Compound & Space group & Functional & Calculated least direct gap [eV] \\
\hline
Al(NO$_{3}$)$_{3}$·6H$_{2}$O & C2/c, monoclinic & r²SCAN+rVV10 & 4.18 \\